[r2SCAN] Sr₂Au₃Al₄Ge (P-4m2, no. 115): theoretical energy gap = 0.00 eV